DFT results

We ran DFT (r2SCAN) on In2NiDy (Cmcm, orthorhombic) and found that its mean Bader basin volume (Dy) is 18.0 Å³, its mean Bader basin volume (Ni) is 17.6 Å³ and its mean Bader basin volume (In) is 23.1 Å³.
When VYbLi2F8 (I-4, tetragonal) is calculated with r²SCAN+U, the mean Bader basin volume (Li) is 3.0 Å³, the mean Bader basin volume (Yb) is 11.3 Å³, the mean Bader basin volume (V) is 7.8 Å³ and the mean Bader basin volume (F) is 12.7 Å³.
When PdRh4Fe5 (P4/mmm, tetragonal) is calculated with DFT (r2SCAN), the mean Bader basin volume (Fe) is 10.4 Å³, the mean Bader basin volume (Rh) is 16.6 Å³ and the mean Bader basin volume (Pd) is 16.7 Å³.
We ran r²SCAN+rVV10 on NpSc3K3S8 (R-3m, rhombohedral) and found that its mean Bader basin volume (K) is 20.9 Å³, its mean Bader basin volume (Sc) is 10.2 Å³, its mean Bader basin volume (Np) is 18.7 Å³ and its mean Bader basin volume (S) is 31.7 Å³.
We ran DFT (r2SCAN) on CdAs (Pbca, orthorhombic) and found that its mean Bader basin volume (Cd) is 21.6 Å³ and its mean Bader basin volume (As) is 26.3 Å³.
When Al3ZnSr2 (Cm, monoclinic) is calculated with DFT (r2SCAN), the mean Bader basin volume (Sr) is 20.3 Å³, the mean Bader basin volume (Zn) is 26.8 Å³ and the mean Bader basin volume (Al) is 26.8 Å³.
When BaThSb2 (R-3m) is calculated with r²SCAN+rVV10, the mean Bader basin volume (Ba) is 29.6 Å³, the mean Bader basin volume (Th) is 25.9 Å³ and the mean Bader basin volume (Sb) is 47.2 Å³.
We ran r²SCAN+rVV10 on SrTa3Se6 (P63/mcm) and found that its mean Bader basin volume (Sr) is 20.8 Å³, its mean Bader basin volume (Ta) is 14.4 Å³ and its mean Bader basin volume (Se) is 29.8 Å³.